Calculated properties

## Nb3SnSe2S6, two-dimensional (2D) nanosheet
WC results
E_vac − EF: 5.34 eV

## VS2, sheet, +1.5% uniaxial strain along a shortest lattice vector
PBEsol results
E_vac − EF: 6.00 eV